Calculated properties

Crystal, Space group, Case, Functional, Remark, Vertical emission energy if radiative (electron capture at charge +6) [eV]
monoclinic HfO2, P21/c, "N on O's site, on the O site with 3 Hf neighbours at a mean 2.08 Å, net spin 1 μB at charge +6 and 0 μB at charge +5, in a metastable form at charge +5", r2SCAN, it has rearranged away from the named sites; an unsure charge correction; one charge would lose its carrier to a band; such energies were too low in their lab check, 3.17